Calculated properties

Q: What does DFT-r2SCAN give for the (11-20) surface of La3CuSnS7 (P63) (ending in La over La and 2 S)?
A: The outer atoms move out from slab middle (La) is -0.39 Å.

Task: estimate the DFT-r2SCAN result for the (10-1) surface of Ta2S3 (P21/m) (ending in S over S and S).
Answer: outer atoms move out from slab middle (S) -0.07 Å

Task: estimate the DFT-r2SCAN result for the (210) face of rocksalt CsF (terminated by CsF over CsF).
Answer: outer atoms move out from slab middle (Cs) -0.04 Å and outer atoms move out from slab middle (F) -0.18 Å

Task: estimate the DFT-r2SCAN result for the (10-10) face of hexagonal CeTlZn (P63/mmc, no. 194) (terminated by ZnTl over 2 Ce).
Answer: outer atoms move out from slab middle (Zn) 0.04 Å and outer atoms move out from slab middle (Tl) 0.18 Å

Q: What does DFT-r2SCAN give for the (001) face of tetragonal ordered Mg0.25Zn0.75S (I-42m, no. 121) (terminated by a half-occupied layer of Zn over 2 S)?
A: The outer atoms move out from slab middle (Zn) is -1.06 Å.

Task: estimate the DFT-r2SCAN result for the (010) face of orthorhombic La2NiRh2 (Cmce, no. 64) (terminated by La over Rh).
Answer: outer atoms move out from slab middle (La) -0.01 Å

Q: What does DFT-r2SCAN give for the (110) face of tetragonal Fe2NNiPd (P4/mmm, no. 123) (terminated by a half-occupied layer of Fe over NiPdN)?
A: The outer atoms move out from slab middle (Fe) is -0.20 Å.

Task: estimate the r2SCAN+rVV10 result for the (11-20) face of rhombohedral ordered Mg0.5Zn0.5Te (R3m, no. 160) (terminated by MgZnTe2 over MgZnTe2).
Answer: outer atoms move out from slab middle (Mg) -0.40 Å and outer atoms move out from slab middle (Zn) -0.63 Å

Task: estimate the DFT-r2SCAN result for the (10-11) face of hexagonal CaHg2 (P6/mmm, no. 191) (terminated by Hg over Ca).
Answer: outer atoms move out from slab middle (Hg) -0.15 Å

Q: What does r2SCAN+rVV10 give for the (001) face of orthorhombic SbTe2Y3 (Immm, no. 71) (terminated by Te over Y)?
A: The outer atoms move out from slab middle (Te) is 0.14 Å.

Q: What does DFT-r2SCAN give for the (10-14) face of rhombohedral CMnN2 (R-3m, no. 166) (terminated by N over MnC)?
A: The outer atoms move out from slab middle (N) is -0.39 Å.

Q: What does DFT-r2SCAN give for the (001) surface of V2CrGe (P42/mmc) (ending in half a plane of Cr over V2Ge)?
A: The outer atoms move out from slab middle (Cr) is 0.00 Å.